Calculated properties

monoclinic ZrO2 (#14), Nb_Zr-Sc_Zr pair, charge -1, spin 1/2, about C1 symmetry, nucleus: O with 1 Nb at 1.96 Å, 1 Sc at 2.11 Å and 1 Zr at 2.12 Å, 1.96 Å from the atom with the most spin | DD-PBE0 on HSE06 geometries | ¹⁷O A_iso: 3.87 MHz | anisotropic ¹⁷O hyperfine coupling constant b (A∥ = a + 2b): -4.59 MHz | eQV_zz/h at the ¹⁷O nucleus: 1.67 MHz | atomic spin population (Voronoi partitioning): 0.027 electrons
monoclinic HfO2, N_O-Ti_Hf pair, charge 0, spin 1/2, on the O site with 3 Hf at a mean 2.08 Å, about C1 symmetry, nucleus: O with 3 Hf at 2.04 to 2.14 Å, 2.8 Å from the atom with the most spin | r2SCAN on HSE06 geometries (remark: this charge is never the stable one; in a test radical the isotropic part was over 25% off the all-electron value) | ¹⁷O A_iso: -7.71 MHz | anisotropic ¹⁷O hyperfine coupling constant b (A∥ = a + 2b): -4.73 MHz
sapphire (Al2O3), Mg_Al-Si_Al pair, charge +1, spin 1/2, about C1 symmetry, nucleus: O with 4 Al at 1.88 to 2.04 Å, 2.47 Å from the atom with the most spin | HSE06 | ¹⁷O A_iso: -21.4 MHz | anisotropic ¹⁷O hyperfine coupling constant b (A∥ = a + 2b): -29.2 MHz | eQV_zz/h at the ¹⁷O nucleus: -1.32 MHz | asymmetry of the EFG tensor: 0.80 | atomic spin population (Voronoi partitioning): 0.169 electrons | local s-channel spin population (PAW-sphere projection): 0.004 electrons